crystal & symmetry & method & result \\
\hline
Ca7 Cl2 H12 & P-6 & r2SCAN & electrons per atom (filled shells, H 1s) 1.6; band centre from the valence band top (filled shells, H 1s) -1.26 eV; electrons per atom (filled shells, Cl 3p) 5.8; band centre from the valence band top (filled shells, Cl 3p) -3.54 eV \\
Ga1 Rh1 Sn3 & C2/m & r2SCAN & electrons per atom (filled shells, Sn 5s) 1.5; band centre from the Fermi level (filled shells, Sn 5s) -6.89 eV; electrons per atom (filled shells, Sn 5p) 2.4; band centre from the Fermi level (filled shells, Sn 5p) -3.31 eV \\
Au2 Cu4 Zn1 & I4/mmm & r2SCAN & electrons per atom (filled shells, Cu 3d) 9.8; band centre from the Fermi level (filled shells, Cu 3d) -2.78 eV; electrons per atom (filled shells, Au 5d) 9.7; band centre from the Fermi level (filled shells, Au 5d) -5.08 eV; electrons per atom (filled shells, Zn 3d) 10; band centre from the Fermi level (filled shells, Zn 3d) -7.78 eV \\
Pb2CrF7 & P21/c & r2SCAN+U & electrons per atom (filled shells, F 2p) 5.6; band centre from the valence band top (filled shells, F 2p) -3.71 eV \\
Hf1 Pb1 S4 Tl2 & C2/c & r2SCAN+rVV10 & electrons per atom (filled shells, Tl 6s) 1.9; band centre from the valence band top (filled shells, Tl 6s) -4.67 eV; electrons per atom (filled shells, Tl 6p) 0.9; electrons per atom (filled shells, Pb 6s) 1.9; band centre from the valence band top (filled shells, Pb 6s) -7.09 eV; electrons per atom (filled shells, Pb 6p) 1.5 \\
C$_7$H$_{13}$N$_3$ & P-1 & r2SCAN+rVV10 & electrons per atom (filled shells, C 2p) 2.8; band centre from the valence band top (filled shells, C 2p) -5.76 eV; electrons per atom (filled shells, H 1s) 0.7; band centre from the valence band top (filled shells, H 1s) -5.76 eV; electrons per atom (filled shells, N 2p) 3.6; band centre from the valence band top (filled shells, N 2p) -4.39 eV \\
Ca3 In3 Ir1 Sn2 & P-62m & r2SCAN & electrons per atom (filled shells, Sn 5s) 1.5; band centre from the Fermi level (filled shells, Sn 5s) -7.16 eV; electrons per atom (filled shells, Sn 5p) 3.5; band centre from the Fermi level (filled shells, Sn 5p) -1.86 eV \\
Co2 Mg1 Zr1 & P4/mmm & r2SCAN & electrons per atom (filled shells, Zr 4d) 3.4; band centre from the Fermi level (filled shells, Zr 4d) -2.33 eV; electrons per atom (filled shells, Co 3d) 7.9; band centre from the Fermi level (filled shells, Co 3d) -1.98 eV \\
Rb2PuSi3O9 & P63/m & r2SCAN+U & electrons per atom (filled shells, Si 3p) 0.9; band centre from the valence band top (filled shells, Si 3p) -4.84 eV; electrons per atom (filled shells, O 2p) 5.1; band centre from the valence band top (filled shells, O 2p) -3.04 eV \\
BaMgZnBi2 & P3m1 & r2SCAN+rVV10 & electrons per atom (filled shells, Bi 6p) 4.8; band centre from the Fermi level (filled shells, Bi 6p) -2.10 eV \\
Ag4 Al3 Ca2 & Cmce & r2SCAN & electrons per atom (filled shells, Ag 4d) 9.8; band centre from the Fermi level (filled shells, Ag 4d) -5.49 eV; electrons per atom (filled shells, Al 3p) 2.8; band centre from the Fermi level (filled shells, Al 3p) -2.73 eV \\
Ag1 Ga3 Sc2 & Fmmm & r2SCAN & electrons per atom (filled shells, Sc 3d) 1.9; band centre from the Fermi level (filled shells, Sc 3d) -1.83 eV; electrons per atom (filled shells, Ag 4d) 9.7; band centre from the Fermi level (filled shells, Ag 4d) -5.60 eV; electrons per atom (filled shells, Ga 4s) 1.1; band centre from the Fermi level (filled shells, Ga 4s) -7.03 eV \\
FeNiGaAl & Pmmm & r2SCAN & electrons per atom (filled shells, Fe 3d) 7.0; band centre from the Fermi level (filled shells, Fe 3d) -1.86 eV; electrons per atom (filled shells, Ni 3d) 9.0; band centre from the Fermi level (filled shells, Ni 3d) -1.94 eV; electrons per atom (filled shells, Ga 4s) 1.1; band centre from the Fermi level (filled shells, Ga 4s) -7.49 eV \\
C$_{18}$H$_4$F$_{10}$N$_2$O & P1 & r2SCAN+rVV10 & electrons per atom (filled shells, C 2p) 2.4; band centre from the valence band top (filled shells, C 2p) -5.98 eV; electrons per atom (filled shells, H 1s) 0.7; band centre from the valence band top (filled shells, H 1s) -6.78 eV; electrons per atom (filled shells, O 2p) 4.1; band centre from the valence band top (filled shells, O 2p) -5.95 eV \\
Co1 Pt2 Rh3 & C2/m & r2SCAN & electrons per atom (filled shells, Co 3d) 7.6; band centre from the Fermi level (filled shells, Co 3d) -2.85 eV; electrons per atom (filled shells, Rh 4d) 8.2; band centre from the Fermi level (filled shells, Rh 4d) -2.91 eV; electrons per atom (filled shells, Pt 5d) 8.9; band centre from the Fermi level (filled shells, Pt 5d) -3.86 eV \\
Ag1 O6 Sb1 W1 & P-31c & r2SCAN & electrons per atom (filled shells, Sb 5p) 1.0; band centre from the valence band top (filled shells, Sb 5p) -6.09 eV; electrons per atom (filled shells, O 2p) 4.9; band centre from the valence band top (filled shells, O 2p) -3.90 eV \\
B1 Ba1 S3 & P1 & r2SCAN+rVV10 & electrons per atom (filled shells, Ba 5p) 6.0; band centre from the valence band top (filled shells, Ba 5p) -12.57 eV; electrons per atom (filled shells, B 2p) 2.3; electrons per atom (filled shells, S 3p) 4.7; band centre from the valence band top (filled shells, S 3p) -2.88 eV \\
Ce1 K2 Mg1 Te4 & P2/m & r2SCAN+rVV10 & electrons per atom (filled shells, K 3p) 6.0; band centre from the valence band top (filled shells, K 3p) -13.55 eV; electrons per atom (filled shells, Ce 5d) 2.1; electrons per atom (filled shells, Ce 4f) 1.1; band centre from the valence band top (filled shells, Ce 4f) -0.56 eV; electrons per atom (filled shells, Te 5s) 1.8 \\
Fe1 Ir1 O7 Y2 & Imma & r2SCAN+U & electrons per atom (filled shells, Y 4d) 1.1; band centre from the Fermi level (filled shells, Y 4d) -4.08 eV; electrons per atom (filled shells, Fe 3d) 5.6; band centre from the Fermi level (filled shells, Fe 3d) -6.38 eV; electrons per atom (filled shells, Ir 5d) 6.3; band centre from the Fermi level (filled shells, Ir 5d) -4.34 eV \\
As2 Ba2 Cu1 Ni1 & P-6m2 & r2SCAN & electrons per atom (filled shells, Ba 5p) 6.0; band centre from the Fermi level (filled shells, Ba 5p) -13.43 eV; electrons per atom (filled shells, Ni 3d) 9.0; band centre from the Fermi level (filled shells, Ni 3d) -1.18 eV; electrons per atom (filled shells, Cu 3d) 9.8; band centre from the Fermi level (filled shells, Cu 3d) -2.76 eV \\
Bi1 Sb5 Sr8 & I-4 & r2SCAN+rVV10 & electrons per atom (filled shells, Sb 5p) 4.8; band centre from the Fermi level (filled shells, Sb 5p) -1.02 eV \\
Al2 Sc5 Te2 & Cmce & r2SCAN & electrons per atom (filled shells, Sc 3d) 1.9; band centre from the Fermi level (filled shells, Sc 3d) -1.70 eV; electrons per atom (filled shells, Al 3p) 2.7; band centre from the Fermi level (filled shells, Al 3p) -1.91 eV; electrons per atom (filled shells, Te 5s) 1.7; band centre from the Fermi level (filled shells, Te 5s) -12.56 eV \\
Au6 Pd1 Pt1 & P4/mmm & r2SCAN & electrons per atom (filled shells, Pd 4d) 9.5; band centre from the Fermi level (filled shells, Pd 4d) -2.01 eV; electrons per atom (filled shells, Pt 5d) 9.3; band centre from the Fermi level (filled shells, Pt 5d) -2.20 eV; electrons per atom (filled shells, Au 5d) 9.7; band centre from the Fermi level (filled shells, Au 5d) -4.09 eV \\
Ag1 As2 Sc1 & P4/nmm & r2SCAN & electrons per atom (filled shells, Sc 3d) 1.8; band centre from the Fermi level (filled shells, Sc 3d) -2.18 eV; electrons per atom (filled shells, Ag 4d) 9.8; band centre from the Fermi level (filled shells, Ag 4d) -4.78 eV; electrons per atom (filled shells, As 4s) 1.7; band centre from the Fermi level (filled shells, As 4s) -10.76 eV \\
Cu5 Lu3 S8 Tl2 & Cm & r2SCAN & electrons per atom (filled shells, Cu 3d) 9.7; band centre from the valence band top (filled shells, Cu 3d) -2.19 eV; electrons per atom (filled shells, S 3p) 4.8; band centre from the valence band top (filled shells, S 3p) -3.76 eV \\
Na2YbMoO4(PO4) & Ibca & r2SCAN & electrons per atom (filled shells, P 3p) 1.0; band centre from the valence band top (filled shells, P 3p) -5.11 eV; electrons per atom (filled shells, O 2p) 4.9; band centre from the valence band top (filled shells, O 2p) -2.31 eV \\
Sr2BiSnO6 & P21/c & r2SCAN & electrons per atom (filled shells, Sn 5p) 0.9; band centre from the Fermi level (filled shells, Sn 5p) -4.92 eV; electrons per atom (filled shells, O 2p) 5.1; band centre from the Fermi level (filled shells, O 2p) -3.22 eV \\
Au1 Mn1 Sn2 & P-3m1 & r2SCAN & electrons per atom (filled shells, Sn 5p) 2.8; band centre from the Fermi level (filled shells, Sn 5p) -3.15 eV \\
Au2 Ca1 Ge1 & Cmcm & r2SCAN & electrons per atom (filled shells, Au 5d) 9.7; band centre from the Fermi level (filled shells, Au 5d) -4.85 eV; electrons per atom (filled shells, Ge 4s) 1.7; band centre from the Fermi level (filled shells, Ge 4s) -8.66 eV; electrons per atom (filled shells, Ge 4p) 3.4; band centre from the Fermi level (filled shells, Ge 4p) -3.40 eV \\
Ga1 Na1 O8 W2 & P2/c & r2SCAN & electrons per atom (filled shells, O 2p) 4.8; band centre from the valence band top (filled shells, O 2p) -2.25 eV \\
Ge2 Mg8 Rh1 & C2/m & r2SCAN & electrons per atom (filled shells, Rh 4d) 9.0; band centre from the Fermi level (filled shells, Rh 4d) -2.24 eV; electrons per atom (filled shells, Ge 4s) 1.8; band centre from the Fermi level (filled shells, Ge 4s) -8.68 eV; electrons per atom (filled shells, Ge 4p) 4.5; band centre from the Fermi level (filled shells, Ge 4p) -2.79 eV \\
Bi1 Gd1 Ni1 & F-43m & r2SCAN & electrons per atom (filled shells, Bi 6s) 1.6; band centre from the valence band top (filled shells, Bi 6s) -11.33 eV; electrons per atom (filled shells, Bi 6p) 3.6; band centre from the valence band top (filled shells, Bi 6p) -3.05 eV \\